Simulation summary

We ran PET-OMAD-S (machine-learned potential) on orthorhombic ordered Sc0.2Al0.8N (No. 44) (remark: without LO-TO splitting) and found that its top optical phonon is 770 cm⁻¹.
When orthorhombic CrFeH (No. 51) is calculated with PBEsol, the volume is 7.6 Å³ per atom.